Simulation summary

r2SCAN+rVV10 predicts that the etch step (*Ge)(*GeH)GeF2 + F2(g) → (*GeH)GeF3 + *GeF (F2 breaking the Ge-Ge back bond; once the site has reacted with 1 HF) on Ge(110) with a monolayer of H (one on each outermost Ge atom) (A_cell = 1.36 nm²) has a r(Ge–F) of the shorter new bond in the product of 1.73 angstrom and a r(Ge-F), longer new bond, product of 1.79 angstrom.